Simulation summary

[RPBE] HfC (hafnium carbide), (001) slab, thickness t ≈ 9 Å: density of states within about 0.2 eV of the Fermi energy = 0.149 states/eV per atom
[DFT-PBEsol] Mo2ZrN3 (space group Cmc21, No. 36), (010) surface plane, 15.0 Å thin film: density of states within about 0.2 eV of the Fermi energy = 0.447 states/eV per atom
[DFT-PBE] NiSi (nickel monosilicide), (001) slab, approximately 8 Å thick, with Al on the outermost Si sites: density of states within about 0.2 eV of the Fermi energy = 0.375 states/eV per atom
[DFT-PBE] Co3Ge2 (space group P-6m2, No. 187), (11-20) surface plane, 5.8 Å thin film: density of states within about 0.2 eV of the Fermi energy = 1.093 states/eV per atom, degree of spin polarisation around EF = -51.59 %, max. atomic spin moment ms = 1.101 μB
[DFT-PBEsol] HfCo2Si2 (space group I4/mmm, No. 139): density of states within about 0.2 eV of the Fermi energy = 0.502 states/eV per atom
[DFT (LDA)] fluorite-type CuAl2 (space group Fm-3m, No. 225), (110) surface plane, 6.1 Å thin film: density of states within about 0.2 eV of the Fermi energy = 0.440 states/eV per atom
[DFT-PBE] MoNb (space group Cmmm, No. 65), (010) surface plane, 9.2 Å thin film: density of states within about 0.2 eV of the Fermi energy = 0.911 states/eV per atom
[DFT-PBEsol] Ni4PtFe5 (space group P4/mmm, No. 123), (110) surface plane, 7.2 Å thin film: density of states within about 0.2 eV of the Fermi energy = 1.073 states/eV per atom, degree of spin polarisation around EF = -61.23 %, max. atomic spin moment ms = 2.959 μB
[AM05] Nb4CNS2 (space group P-3m1, No. 164): density of states within about 0.2 eV of the Fermi energy = 0.537 states/eV per atom
[DFT-PBEsol] Heusler Co2FeGe (space group Fm-3m, No. 225), (110) surface plane, 4.0 Å thin film: density of states within about 0.2 eV of the Fermi energy = 0.882 states/eV per atom, degree of spin polarisation around EF = -43.19 %, max. atomic spin moment ms = 2.830 μB
[r2SCAN+SOC] RuAl, (110) film, about 11 Å thick, with Si for the outermost Al: density of states within about 0.2 eV of the Fermi energy = 0.700 states/eV per atom
[rev-vdW-DF2] RuPd4AlI2 (space group I4/mmm), sheet, 1 layer: density of states within about 0.2 eV of the Fermi energy = 0.784 states/eV per atom
[DFT-r2SCAN] NiFeB2 (space group Pmn21, No. 31), (100) surface plane, 7.7 Å thin film (remark: doubtful): density of states within about 0.2 eV of the Fermi energy = 0.375 states/eV per atom
[r2SCAN+rVV10] Ru2PtNi2Al5 (space group P4/mmm), (110) surface, 6.4 Å film: density of states within about 0.2 eV of the Fermi energy = 0.414 states/eV per atom
[DFT (LDA)] CdI2-type FeBr2 (space group P-3m1): density of states within about 0.2 eV of the Fermi energy = 1.182 states/eV per atom, average band velocity magnitude at EF = 0.939 10⁵ m/s, degree of spin polarisation around EF = -100 %, max. atomic spin moment ms = 3.438 μB; vs expt.: ordered moment 4.2 μB (for Fe, 4.2 K)
[DFT-PBE] NbTiHfN3 (space group I4mm, No. 107), (110) surface plane, 4.4 Å thin film: density of states within about 0.2 eV of the Fermi energy = 0.514 states/eV per atom
[DFT-PBEsol] PtRhO4 (space group Cmmm, No. 65), (010) surface plane, 12.8 Å thin film: density of states within about 0.2 eV of the Fermi energy = 0.604 states/eV per atom
[DFT-PBE] C40 niobium disilicide (space group P6222, No. 180), (0001) surface plane, 6.6 Å thin film: density of states within about 0.2 eV of the Fermi energy = 0.879 states/eV per atom
[vdW-DF-cx] HfTe2 (hafnium ditelluride) (space group P-3m1, No. 164): density of states within about 0.2 eV of the Fermi energy = 0.301 states/eV per atom, average band velocity magnitude at EF = 5.190 10⁵ m/s
[DFT-PBE] Ti2AgCu (space group P4mm), (110) surface, 8.9 Å film: density of states within about 0.2 eV of the Fermi energy = 0.883 states/eV per atom
[DFT (LDA)] Ca2ZnSn (space group Amm2), (010) surface, 8.7 Å film: density of states within about 0.2 eV of the Fermi energy = 0.690 states/eV per atom
[DFT-r2SCAN] AuPd (space group R-3m, No. 166), (11-20) surface plane, 7.1 Å thin film: density of states within about 0.2 eV of the Fermi energy = 0.639 states/eV per atom
[rev-vdW-DF2] Sn2CuAu (space group P-3m1, No. 164), (10-10) surface plane, 11.2 Å thin film: density of states within about 0.2 eV of the Fermi energy = 0.465 states/eV per atom
[vdW-DF-cx] Ga2Co (space group P4/mmm, No. 123), (001) surface plane, 17.1 Å thin film: density of states within about 0.2 eV of the Fermi energy = 0.570 states/eV per atom
[DFT-PBEsol] Ni2Pt (space group Immm, No. 71), (001) surface plane, 3.9 Å thin film: density of states within about 0.2 eV of the Fermi energy = 1.873 states/eV per atom, degree of spin polarisation around EF = -69.04 %, max. atomic spin moment ms = 0.845 μB
[DFT-PBE] δ-titanium hydride (space group Fm-3m, No. 225), (111) surface plane, 12.8 Å thin film: density of states within about 0.2 eV of the Fermi energy = 0.718 states/eV per atom
[PBE+D3(BJ)] InAu2Sb (space group P21/m, No. 11), (100) surface plane, 11.2 Å thin film (remark: doubtful): density of states within about 0.2 eV of the Fermi energy = 0.378 states/eV per atom
[DFT-PBE] TiZr2HfN2 (space group Amm2, No. 38), (010) surface plane, 15.4 Å thin film: density of states within about 0.2 eV of the Fermi energy = 0.748 states/eV per atom
[DFT-PBE] Hf3NbC4 (space group R-3m), (11-20) surface, 8.1 Å film: density of states within about 0.2 eV of the Fermi energy = 0.320 states/eV per atom
[r2SCAN+rVV10] 1T-VTe2 (space group P-3m1), sheet, 1 layer: density of states within about 0.2 eV of the Fermi energy = 0.541 states/eV per atom, degree of spin polarisation around EF = 69.18 %, max. atomic spin moment ms = 1.545 μB
[DFT (LDA)] SnLi (space group P2/m, No. 10), (110) surface plane, 8.1 Å thin film (remark: doubtful): density of states within about 0.2 eV of the Fermi energy = 0.349 states/eV per atom
[WC] Mo (molybdenum), (110) surface plane, 20.1 Å thin film: density of states within about 0.2 eV of the Fermi energy = 0.777 states/eV per atom